Calculated properties

| compound | symmetry | theory | remark | ΔEf [eV per atom] |
|---|---|---|---|---|
| VRuIr2O8 | Immm, orthorhombic | DFT-LDA | doubtful: it includes the strain energy of another functional's geometry | -1.70 |
| LiRbS | P4_2/mmc, tetragonal | GGA-PBEsol | - | -0.85 |
| YNi2In | P6_3/mmc, hexagonal | SevenNet-0 (machine-learned potential) | - | -0.43 |
| Ba4MgIn | P4/mmm, tetragonal | GGA-PBEsol | - | -0.19 |